Computed values

Compound & Symmetry & Theory & Remark & Highest Γ-point phonon frequency [1/cm] \\
\hline
Na$_{2}$H$_{2}$Te & C2/c, No. 15 & DFT-PBEsol & without LO-TO splitting & 3970 \\